hexafluorobutadiene adsorbed on bare β-Si3N4(0001), coverage 0.67 per nm², reacted: split into C2F3 (on N and Si), C2F2 (on N and Si) and F (on Si), 1 C-C and 1 C-F bonds opened
functional: RPBE-D3//r²SCAN+rVV10
remark: not checked against measurements; the surface is metastable, as it has a lower form; other products may be lower
ΔE_ads, reactive, from the gas phase (exothermic < 0): -6.83 eV

bixbyite indium oxide (Ia3̄), pair made of fluorine substituting for oxygen and silicon substituting for indium, charge +2, C1 symmetry, local vibrational mode: the 3rd highest of 5
functional: r2SCAN
remark: its lab check passed, but had no case like this
harmonic frequency: 745 cm^-1
ω_harm (defect ²⁸Si → ³⁰Si): 737 cm^-1